First-principles data

A Be-vacancy complex in cubic diamond (C) (charge -1, spin 1/2, about Cs symmetry, nucleus: C with 4 C at 1.54 to 1.55 Å, 2.45 Å from the atom with the most spin) was studied in DD-PBE0 on HSE06 geometries, where its isotropic ¹³C hyperfine coupling constant equals 25.7 MHz, its ¹³C anisotropic hyperfine parameter b (A∥ = a + 2b) equals 3.89 MHz and its Voronoi atomic spin population ρ equals 0.030 electrons.
Ga incorporated on the Al sublattice in alpha-Al₂O₃ (R3̄c) (defect charge -2, Ga relaxes away from the ideal site) was studied in HSE06 (partly with r2SCAN force constants) + T-matrix (remark: not checked against measurements; the defect's scattering is probably a little low; a charged defect's resonance can depend on the cell's size), where its lowest resonance frequency in phonon scattering from the phase shifts, including broad resonances equals 3.2 THz.
The reaction NH2* → NH* + H* (decomposition of an adsorbed fragment; the group's H moves to a surface N atom that is three or more bonds from its site, and its N atom bonds to a surface In atom that is two bonds from its site) at two bonded surface atoms (In-NH2 and N-H) on otherwise uncovered (101̄0) surface of InN (1.61 nm² supercell) was studied in HSE06-D3(BJ)//r2SCAN+rVV10 (remark: r2SCAN+rVV10 missed its lab check on barriers; the surface rearranged as it relaxed), where its forward reaction barrier, Ea,fwd equals 1.44 eV and its energy barrier of the reverse step equals 1.25 eV.
the reaction Al(C2H5)(EtCp)* → Al(EtCp)* + C2H5* on Al-terminated Ni2Al3(10-11) was studied in harmonic transition-state theory on optB88-vdW//rev-vdW-DF2 (remark: the same calculation in rev-vdW-DF2 missed its lab check on barriers; an adsorbate's ring lies on the surface, and has nearly left its metal; the barrier may be too low, as DFT didn't follow the whole path; the barrier may be far too high, as the path may not begin at the reactant's lowest pose), where its log10 of the forward rate coefficient in s⁻¹ at 200 °C equals 7.0, its log10 of the forward rate coefficient in s⁻¹ at 300 °C equals 8.1 and its log10 of the forward rate coefficient in s⁻¹ at 400 °C equals 8.9.